Simulation summary

MgRuPtGa [No. 47]; r2SCAN; Ru 4d contribution to N(EF) in states per eV per Ru atom 0.74; Pt 5d contribution to N(EF) in states per eV per Pt atom 0.12; Ga 4s contribution to N(EF) in states per eV per Ga atom 0.018; Ga 4p contribution to N(EF) in states per eV per Ga atom 0.14
Tl2MgRh3F12 [No. 166]; r2SCAN; Tl 6s contribution to N(EF) in states per eV per Tl atom 0.003; Tl 6p contribution to N(EF) in states per eV per Tl atom 0.016; Rh 4d contribution to N(EF) in states per eV per Rh atom 1.08; F 2p contribution to N(EF) in states per eV per F atom 0.078
NbV2Ru3 [No. 123]; r2SCAN; Nb 4d contribution to N(EF) in states per eV per Nb atom 0.52; V 3d contribution to N(EF) in states per eV per V atom 1.02; Ru 4d contribution to N(EF) in states per eV per Ru atom 0.44
Ti4Pd3Al2 [No. 12]; r2SCAN; Ti 3d contribution to N(EF) in states per eV per Ti atom 0.89; Pd 4d contribution to N(EF) in states per eV per Pd atom 0.22; Al 3p contribution to N(EF) in states per eV per Al atom 0.28
Y3CBi [No. 65]; r2SCAN; Y 4d contribution to N(EF) in states per eV per Y atom 0.70; C 2p contribution to N(EF) in states per eV per C atom 0.073; Bi 6s contribution to N(EF) in states per eV per Bi atom 0.023; Bi 6p contribution to N(EF) in states per eV per Bi atom 0.082
Ti5Mn4Ir [No. 123]; r2SCAN; Ti 3d contribution to N(EF) in states per eV per Ti atom 0.43; Mn 3d contribution to N(EF) in states per eV per Mn atom 0.84; Ir 5d contribution to N(EF) in states per eV per Ir atom 0.13
Fe2CoSi [No. 99]; r2SCAN; Fe 3d contribution to N(EF) in states per eV per Fe atom 0.26; Co 3d contribution to N(EF) in states per eV per Co atom 0.24; Si 3p contribution to N(EF) in states per eV per Si atom 0.087
Mn2PtGa [No. 123]; r2SCAN; Mn 3d contribution to N(EF) in states per eV per Mn atom 0.37; Pt 5d contribution to N(EF) in states per eV per Pt atom 0.17; Ga 4s contribution to N(EF) in states per eV per Ga atom 0.045; Ga 4p contribution to N(EF) in states per eV per Ga atom 0.38
YZr4Ru5 [No. 123]; r2SCAN; Y 4d contribution to N(EF) in states per eV per Y atom 0.22; Zr 4d contribution to N(EF) in states per eV per Zr atom 0.18; Ru 4d contribution to N(EF) in states per eV per Ru atom 0.20
TbPdSb [No. 194]; r2SCAN; Tb 5d contribution to N(EF) in states per eV per Tb atom 0.61; Pd 4d contribution to N(EF) in states per eV per Pd atom 0.11; Sb 5s contribution to N(EF) in states per eV per Sb atom 0.011; Sb 5p contribution to N(EF) in states per eV per Sb atom 0.057
Mg2NiIr [No. 225]; r2SCAN; Ni 3d contribution to N(EF) in states per eV per Ni atom 0.58; Ir 5d contribution to N(EF) in states per eV per Ir atom 0.50
Sc6Ru2Bi [Immm]; r2SCAN; Sc 3d contribution to N(EF) in states per eV per Sc atom 1.00; Ru 4d contribution to N(EF) in states per eV per Ru atom 0.34; Bi 6s contribution to N(EF) in states per eV per Bi atom 0.010; Bi 6p contribution to N(EF) in states per eV per Bi atom 0.096
TiMoAl2 [No. 123]; r2SCAN; Ti 3d contribution to N(EF) in states per eV per Ti atom 0.67; Mo 4d contribution to N(EF) in states per eV per Mo atom 0.95; Al 3p contribution to N(EF) in states per eV per Al atom 0.17
KPt(PO4)2 [No. 147]; r2SCAN; Pt 5d contribution to N(EF) in states per eV per Pt atom 0.66; P 3p contribution to N(EF) in states per eV per P atom 0.005; O 2p contribution to N(EF) in states per eV per O atom 0.28
Ti11Sb5 [No. 97]; r2SCAN; Ti 3d contribution to N(EF) in states per eV per Ti atom 1.17; Sb 5s contribution to N(EF) in states per eV per Sb atom 0.008; Sb 5p contribution to N(EF) in states per eV per Sb atom 0.075
CoPdPt3 [No. 12]; r2SCAN; Co 3d contribution to N(EF) in states per eV per Co atom 0.66; Pd 4d contribution to N(EF) in states per eV per Pd atom 0.95; Pt 5d contribution to N(EF) in states per eV per Pt atom 0.98
Sr2AgAl4Si3 [No. 115]; r2SCAN; Sr 4d contribution to N(EF) in states per eV per Sr atom 0.33; Ag 4d contribution to N(EF) in states per eV per Ag atom 0.053; Al 3p contribution to N(EF) in states per eV per Al atom 0.26; Si 3p contribution to N(EF) in states per eV per Si atom 0.13
Sr2AgIn3Ga4 [No. 115]; r2SCAN; Sr 4d contribution to N(EF) in states per eV per Sr atom 0.28; Ag 4d contribution to N(EF) in states per eV per Ag atom 0.069; In 5s contribution to N(EF) in states per eV per In atom 0.017; In 5p contribution to N(EF) in states per eV per In atom 0.20; Ga 4s contribution to N(EF) in states per eV per Ga atom 0.050; Ga 4p contribution to N(EF) in states per eV per Ga atom 0.33
Pd2CuAu6 [No. 12]; r2SCAN; Pd 4d contribution to N(EF) in states per eV per Pd atom 0.36; Cu 3d contribution to N(EF) in states per eV per Cu atom 0.085; Au 5d contribution to N(EF) in states per eV per Au atom 0.079
Zr3Ir2PtZn3 [No. 189]; r2SCAN; Zr 4d contribution to N(EF) in states per eV per Zr atom 1.07; Ir 5d contribution to N(EF) in states per eV per Ir atom 0.40; Pt 5d contribution to N(EF) in states per eV per Pt atom 0.18; Zn 3d contribution to N(EF) in states per eV per Zn atom 0.013
TaCo2B2 [No. 36]; r2SCAN; Ta 5d contribution to N(EF) in states per eV per Ta atom 0.77; Co 3d contribution to N(EF) in states per eV per Co atom 1.01; B 2p contribution to N(EF) in states per eV per B atom 0.22
Ag5Au4Zn4 [I4/m]; r2SCAN; Ag 4d contribution to N(EF) in states per eV per Ag atom 0.039; Au 5d contribution to N(EF) in states per eV per Au atom 0.070; Zn 3d contribution to N(EF) in states per eV per Zn atom 0.004
Pd3S [No. 63]; r2SCAN; Pd 4d contribution to N(EF) in states per eV per Pd atom 0.22; S 3p contribution to N(EF) in states per eV per S atom 0.19
FeNi3B2 [No. 42]; r2SCAN; Fe 3d contribution to N(EF) in states per eV per Fe atom 1.15; Ni 3d contribution to N(EF) in states per eV per Ni atom 0.62; B 2p contribution to N(EF) in states per eV per B atom 0.18